{"formula": "Cu3Cr2O8", "sg": "P-1", "xc": "r2SCAN+U", "B/G": 2.40, "v_l [km s⁻¹]": 5.26, "transverse sound velocity [km s⁻¹]": 2.72, "Debye velocity [km s⁻¹]": 3.05, "θ_D [K]": 399, "minimum lattice contribution to the thermal conductivity [W/(m·K)]": 1.2}